Q: What does r²SCAN give for HfRuB$_4$ [Cmmm]?
A: The volume is 9 Å³/atom.

Task: estimate the r²SCAN result for Sc4Ge2Sb [I-42d].
Answer: quadrupole coupling size (Ge) 26.6 MHz, highest NQR line (Ge) 4.05 MHz, field gradient Vzz (Sb) 7.80 ×10²¹ V/m², field gradient's asymmetry (Sb) 0.00, quadrupole coupling size (Sb) 102 MHz and highest NQR line (Sb) 30.7 MHz

Task: estimate the HSE result for Sr$_2$Mg$_2$GeSi [P4mm].
Answer: computed band gap 0.0 eV

Q: What does r²SCAN give for K2Ga2O(BO3)2 [P321]?
A: The computed band gap is 4.5 eV.